First-principles data

[PBEsol] TcRb3O4 in #121, [100] axis strained uniaxially by +2%: computed lowest direct band-gap energy E_dir = 1.282 eV
[LDA] NbWRuNi5 in Pmm2: DOS within ~0.2 eV of EF = 1.235 states/eV per atom
[PBEsol] Cu3In2Ag in Amm2: cell volume per atom = 15.6 A^3/atom
[MS2] SnMg6O8 in #225 (remark: doubtful: it includes the strain energy of another functional's geometry): heat of formation = -2.53 eV/atom
[HSE06] SnCl2F in #139, at a pressure of 2 GPa: electron band mass = 0.29 mₑ
[PET-OMat-S (machine-learned potential)] Ga3NiLa in #107, [001] axis strained uniaxially by +1.5%: cell volume per atom = 19.1 A^3/atom
[r2SCAN] V5MnB8 in #5: DOS within ~0.4 eV of EF = 0.355 states/eV per atom, spin polarisation in the vicinity of the Fermi level = 2.61 %, maximum local spin moment = 2.297 Bohr magnetons
[r2SCAN] Ti5Co2 in C2/c, +2% uniaxial strain along [010], other dimensions held (remark: doubtful: the average over energy may be far from the value at the Fermi level itself, and can even change the other way): DOS within ~0.4 eV of EF = 0.893 states/eV per atom